chalcopyrite AgInS2 (I-42d), temperature: 600, doping: 18; scattering in proportion to the density of states in r2SCAN; Seebeck coefficient α (n-type, carrier concentration 10¹⁸/cm³, 600 K, τ(E) ∝ 1/DOS(E)): -279 μV K⁻¹; S (p = 10¹⁸ cm⁻³, T = 600 K, τ⁻¹ ∝ DOS): 534 μV K⁻¹
SrCaSn (Pnma, no. 62), temperature: 600, doping: 18; scattering in proportion to the density of states in r2SCAN with spin-orbit coupling; Seebeck coefficient α (n-type, carrier concentration 10¹⁸/cm³, 600 K, τ(E) ∝ 1/DOS(E)): -390 μV K⁻¹; S (p = 10¹⁸ cm⁻³, T = 600 K, τ⁻¹ ∝ DOS): 106 μV K⁻¹